First-principles data

Crystal, Symmetry, Case, Functional, Result
NiPt₆FeMn, "Fmm2, No. 42", -, r²SCAN, E_form -0.35 eV/atom
Co2Cu5Al, R-3m, -0.75% uniaxial strain along [0001], EAM (force field), strain energy per atom 0.385 meV per atom; uniaxial stress (tension positive) -1.376 GPa
IrCuNi2Al4, R-3m, -, PET-OMat-S (machine-learned potential), frequency of the lowest Γ-point optical mode (negative values denote imaginary frequencies) 78.50 cm-1
WHf₂C₂N, "Imm2, No. 44", -, MS-PBEl, calculated energy band gap 0.00 eV